DFT results

Task: estimate the HSE12s result for Cd2Be3Te5 [I-4m2].
Answer: calculated band gap 2.52 eV

Q: What does r2SCAN give for trigonal IrGe4 [P3121] (ε_biax = -3% in the (0001) plane)?
A: The density of states within about 0.4 eV of the Fermi level is 0.225 states/eV per atom, the energy relative to the unstrained cell is 25.38 meV/atom and the mean in-plane stress, positive in tension is -8.099 GPa.

Task: estimate the PBEsol result for hexagonal Zr6GaSi [P-6m2].
Answer: formation energy -0.39 eV/atom

Task: estimate the PBEsol result for trigonal W2Ir3Ru3 [P-3m1] (remark: without LO-TO splitting).
Answer: highest zone-center phonon frequency 269 cm-1